Calculated properties

## orthorhombic AgAuSn8 (C222)
BEEF-vdW results
mean atomic volume: 27.4 Å³ per atom

## monoclinic BaMgPtO3 (C2/m)
MACE-MPA-0 (machine-learned potential) results
mean atomic volume: 15.4 Å³ per atom